{"compound": "monoclinic Cu2Co3", "space_group": "Cm", "system": "neutral Co monovacancy (site 5 of 6), Cu-rich limit, 30-atom supercell", "method": "PET-OMat-S (machine-learned potential)", "formation energy E_f [eV]": 1.37}